When Er2V2O7 (Fd-3m) is calculated with r²SCAN+U, the bulk modulus B_0 is 219 GPa.
When orthorhombic BPt2 (Pnnm) is calculated with r2SCAN meta-GGA, the bulk modulus B_0 is 241 GPa.
We ran r²SCAN+rVV10 on monoclinic AgP2Se6Sn (C2) and found that its bulk modulus B_0 is 27 GPa.
We ran r2SCAN meta-GGA on rhombohedral Ba6Ca7 (R-3m) and found that its bulk modulus B_0 is 13 GPa.
We ran r2SCAN meta-GGA on monoclinic Ca11Mn2N10 (Cm) and found that its bulk modulus B_0 is 61 GPa.
We ran r2SCAN meta-GGA on Lu3Cu3Ga8 (Immm) and found that its bulk modulus B_0 is 98 GPa.
When Fe2TaGa (Fm-3m) is calculated with r2SCAN meta-GGA, the bulk modulus B_0 is 160 GPa.
When tetragonal GeHfV (I4/mmm) is calculated with r2SCAN meta-GGA, the bulk modulus B_0 is 142 GPa.